Compound  Symmetry  Case  Theory  Result
tetragonal CrMn₂CGe (100) surface  #140  slab thickness = 10.4 Å  r2SCAN  total magnetic moment per atom 1.34 μB/atom
orthorhombic MoHfGe (001) surface  #62  slab thickness = 16.5 Å  r2SCAN  density of states N(E) averaged over approximately EF ± 0.2 eV 0.505 states/eV per atom